1. low-density amorphous structure of InGaZnO4 at 5.53 grams per cubic centimetre, O atom (bonded to 2 Ga and 1 Zn; 2.81 Å from the defect) at interstitial H (charge -1; as a hydroxyl; nearest metals Ga at 2.3 Å, Zn at 2.4 Å, Zn at 2.7 Å, Ga at 2.8 Å and In at 2.9 Å): DFT (r2SCAN) (remark: not checked against measurements; a learned potential made the glass; metals trap two of the electrons, and in HSE06 such forms are almost never as stable as charge +1; without the cell's charged background, about 0.2 eV higher per unit of positive charge; with the core hole its sign may differ) initial-state O 1s core-level binding energy shift relative to the O average in the defect-free film 0.32 eV, initial-state oxygen 1s core-electron binding energy minus that of the same atom without the defect 0.00 eV